Formula & Functional & Result \\
\hline
film of cubic Li$_2$S(111) on rock-salt LiF(100) & r2SCAN+rVV10 with HSE06 band edges & valence band lineup (Li$_2$S measured from LiF) 4.76 eV; conduction band lineup (Li$_2$S measured from LiF) -2.77 eV \\
film of hexagonal LaSeF(10$\bar{1}$0) on rock-salt MgO(100) & r2SCAN+rVV10 with HSE06 band edges & valence band lineup (LaSeF measured from MgO) 1.28 eV; conduction band lineup (LaSeF measured from MgO) -2.96 eV \\
film of orthorhombic YF$_3$(010) on cubic BaSe(100) & r2SCAN+rVV10 with HSE06 band edges & valence band lineup (YF$_3$ measured from BaSe) -5.47 eV; conduction band lineup (YF$_3$ measured from BaSe) 2.18 eV \\
film of rhombohedral BaGeF$_6$(11$\bar{2}$0) on cubic Cs$_2$SnCl$_6$(111) & r2SCAN+rVV10 with HSE06 band edges & valence band lineup (BaGeF$_6$ measured from Cs$_2$SnCl$_6$) -2.35 eV; conduction band lineup (BaGeF$_6$ measured from Cs$_2$SnCl$_6$) 2.28 eV \\
film of rhombohedral Ga$_2$O$_3$(0001) on cubic InP(111)A, coincidence cell 2 & r2SCAN+rVV10 with HSE06 band edges & valence band lineup (Ga$_2$O$_3$ measured from InP) -4.11 eV; conduction band lineup (Ga$_2$O$_3$ measured from InP) -0.862 eV \\
P63mc AlN(10-10) on Pnma YAlO3(110) & r2SCAN+rVV10 with HSE06 band edges & valence band lineup (AlN measured from YAlO$_3$) 1.24 eV; conduction band lineup (AlN measured from YAlO$_3$) -0.474 eV \\
film of SiO$_2$(100) [I$\bar{4}$2d] on rhombohedral MgTiO$_3$(10$\bar{1}$4), coincidence cell 2 & r2SCAN+rVV10 with HSE06 band edges & valence band lineup (SiO$_2$ measured from MgTiO$_3$) -1.16 eV; conduction band lineup (SiO$_2$ measured from MgTiO$_3$) 1.41 eV \\
film of rock-salt KF(100) on trigonal SnS$_2$(0001) & r2SCAN+rVV10 with HSE06 band edges & valence band lineup (KF measured from SnS$_2$) -0.548 eV; conduction band lineup (KF measured from SnS$_2$) 5.57 eV \\